At the HISS level, rhombohedral AgLuSSe (No. 166) (biaxially strained by +3% in the (11$\bar{2}$0) plane, cell otherwise fixed) shows a calculated band gap of 2.52 eV.